* InLu3N4 [I4/mmm]: DFT-PBE electron effective mass 0.23 electron masses